Crystal, Symmetry, Method, Result, expt.
BiMgTl, "P4/nmm, #129", r2SCAN meta-GGA, D_calc 7.772 g/cc; mean nearest-neighbour distance 3.118 Å; a 4.923 Å; cell parameter along the c axis 7.717 Å; avg. NN distance at the Tl site (9 neighbors) 3.583 Å, -
CuAl, "P4/mmm, #123", DFT (PBEsol), D_calc 5.773 g/cc; mean nearest-neighbour distance 2.578 Å; mean nearest-neighbour (NN) distance of copper for a coordination number of 12 2.662 Å; mean nearest-neighbour (NN) distance of aluminum for a coordination number of 12 2.662 Å, CuAl (body-centered orthorhombic): density 5.13 g/cm³
Sn₂CuPd, "P3̄m1, #164", DFT (PBEsol), D_calc 8.906 g/cc; mean nearest-neighbour distance 2.659 Å; a 4.078 Å; cell parameter along the c axis 5.275 Å; avg. NN distance at the Cu site (8 neighbors) 2.670 Å, -
ordered Ga₀.₅Al₀.₅N, "P3m1, #156", DFT (PBEsol), D_calc 4.741 g/cc; mean nearest-neighbour distance 1.909 Å; a 3.146 Å; cell parameter along the c axis 5.096 Å; avg. NN distance at the Ga site (4 neighbors) 1.940 Å, -
molybdenum phosphide, "I4₁md, #109", DFT (PBEsol), D_calc 7.429 g/cc; mean nearest-neighbour distance 2.437 Å; a 3.194 Å; cell parameter along the c axis 11.12 Å; avg. NN distance at the Mo site (6 neighbors) 2.443 Å, MoP (P-6m2): density 7.2 g/cm³ (X-ray)
AuLiGe, "P6₃/mmc, #194", DFT (PBEsol), D_calc 9.407 g/cc; mean nearest-neighbour distance 2.663 Å; a 4.412 Å; cell parameter along the c axis 5.792 Å; avg. NN distance at the Au site (7 neighbors) 2.756 Å, -
wurtzite ZnO, P63mc, DFT (PBEsol), D_calc 5.697 g/cc; mean nearest-neighbour distance 1.973 Å; a 3.238 Å; cell parameter along the c axis 5.226 Å; d_min(Zn–any atom) 1.973 Å, "density 5.67 g/cm³ (wurtzite, 300 K), a = 3.25, c = 5.19 Å (zincite)"
palladium silicide, "Fm3̄m, #225", DFT (PBEsol), D_calc 8.846 g/cc; mean nearest-neighbour distance 2.449 Å; a 5.656 Å; avg. NN distance at the Pd site (10 neighbors) 2.676 Å, "Pd2Si (hexagonal, large cell, P-62m): density 9.46 g/cm³"
sudburyite (palladium antimonide), "P6₃/mmc, #194", DFT (PBEsol), D_calc 9.398 g/cc; mean nearest-neighbour distance 2.740 Å; a 4.087 Å; cell parameter along the c axis 5.573 Å; avg. NN distance at the Sb site (6 neighbors) 2.740 Å, "density 9.41 g/cm³ (sudburyite, calculated from X-ray cell), a = 4.078, c = 5.592 Å (B8_1 (NiAs type))"
CsCl-type CaPd, -, DFT (PBEsol), D_calc 5.830 g/cc; mean nearest-neighbour distance 3.004 Å; a 3.468 Å; avg. NN distance at the Ca site (8 neighbors) 3.004 Å, a = 3.518 Å (cP2)
ordered Ba₀.₇₅Ca₀.₂₅S, "Pm3̄m, #221", DFT (PBEsol), D_calc 4.043 g/cc; mean nearest-neighbour distance 3.100 Å; a 6.200 Å; mean nearest-neighbour (NN) distance of calcium for a coordination number of 6 3.100 Å; mean nearest-neighbour (NN) distance of barium for a coordination number of 6 3.100 Å, -
ordered Ta₁.₅Nb₀.₅C, "P3m1, #156", r2SCAN meta-GGA, D_calc 13.15 g/cc; mean nearest-neighbour distance 2.190 Å; a 3.116 Å; cell parameter along the c axis 9.906 Å; avg. NN distance at the Nb site (3 neighbors) 2.200 Å, -